Computed values

V_Si near the nitrided SiO2/4H-SiC interface on the polar faces (6.4 Å into the 4H-SiC from interface 2, the C face, (000-1), of 4H-SiC against nitrided SiO2, at a site bonded to 4 C) was studied in HSE06 (remark: one site in one model), where its total spin moment in charge state -1 equals 3 Bohr magnetons, its d_min(C–C) across the vacancy, q = -1 equals 3.31 Å and its largest Hirshfeld-projected spin on any one atom, an C atom, charge state -1 equals 0.49 Bohr magnetons.